## MgTi3N4 in Cmmm
DFT-r2SCAN results
computed E_gap: 0.00 eV

## gallium aluminum iodide (GaAlI4) in No. 52
DFT-r2SCAN results
computed E_gap: 3.47 eV

## Sc2CO in R-3m
TASK results
computed E_gap: 0.29 eV

## erbium hafnium sulfide (Er2HfS5) in No. 55
DFT-HSE06 results
remark: 4f levels left out
computed E_gap: 1.10 eV

## Ag2GeMgTe4 in No. 121
DFT-HSE06 results
computed E_gap: 0.82 eV

## GeSi2As in P-3m1
DFT-HSE06 results
computed E_gap: 0.76 eV

## Zn(OH)2·H2O in No. 1
DFT-PBEsol results
computed E_gap: 3.30 eV

## BiCs8O12Pb6Tl in No. 1
DFT-HSE06 results
computed E_gap: 2.32 eV